First-principles data

Hf3Pd (space group Pm-3n) was studied in LDA, where its formation energy equals -0.31 eV per atom. Po2As2Se (space group R-3m) was studied in LDA (remark: doubtful: it includes the strain energy of another functional's geometry), where its formation energy equals -0.02 eV per atom.